Calculated properties

When hexagonal Ni7Si4 (P-6m2) is calculated with DFT-LDA, the electronic density of states near the Fermi level (within about 0.4 eV) is 0.464 states/eV per atom.